Simulation summary

With DFT (r2SCAN), we obtain for O1 Se2 Y2 (space group No. 62) an energy spacing of the two uppermost valence bands of 0.12 eV. With DFT (r2SCAN), we obtain for RbLi2PbF5 (space group P4/mmm) an energy spacing of the two uppermost valence bands of 1.28 eV. With r²SCAN+rVV10, we obtain for Na4Ho3TmSe8 (space group R-3m) an energy spacing of the two uppermost valence bands of 0.00 eV. With r²SCAN+rVV10, we obtain for C₁₆H₁₀AgF₆N₄O₂Sb (space group No. 2) an energy spacing of the two uppermost valence bands of 0.01 eV. With r²SCAN+rVV10, we obtain for C11H15N3O6S (space group P21) an energy spacing of the two uppermost valence bands of 0.00 eV. Calculations on Br6 Ca1 Cs1 Nd1 (space group No. 163) with r²SCAN+rVV10 yield an energy spacing of the two uppermost valence bands of 0.00 eV. Calculations on Br5 Na4 Rb1 (space group No. 12) with r²SCAN+rVV10 yield an energy spacing of the two uppermost valence bands of 0.00 eV. Calculations on Ag1 Al2 Cl8 Cs1 (space group No. 147) with r²SCAN+rVV10 yield an energy spacing of the two uppermost valence bands of 0.00 eV.